Computed values

At the PBEsol level, Ga-doped wurtzite Zn0.67Mg0.33O with Ga on 8.33% of cation sites and charge-compensating vacancies on 4.17% of cation sites (stress-free, one Zn26Mg16Ga4O48 SQS, most favourable unconstrained ferroelectric reversal path identified in a cell of 48 f.u.) (remark: not checked against measurements) shows a switching barrier Eb of 14.9 meV per formula unit.

At the HSE06 level, the complex formed by germanium replacing zirconium and silicon replacing zirconium in monoclinic zirconia (P2_1/c, monoclinic) (charge +1, spin 1/2, about C1 symmetry, nucleus: O with 3 Zr at 2.03 to 2.21 Å, 2.79 Å from the atom with the most spin) shows an integrated p spin density inside the atomic PAW sphere of 0.021 electrons.